Calculated properties

* Ga2NP in P3m1: PET-MAD-S 1.6 (machine-learned potential) volume per atom 15.5 Å³/atom
* Al3SbAs2 in P3m1: DFT (PBE) volume per atom 25.6 Å³/atom
* WMoTe4, sheet, +0.5% biaxial strain in its plane: optB86b-vdW strain energy per atom 0.567 meV per atom, mean in-plane 2D stress (positive = tensile) 0.535 N/m
* MgCdZn2S4 in P3m1, -3% uniaxial deformation along [0001]: GLLB-SC effective mass of electrons 0.21 m0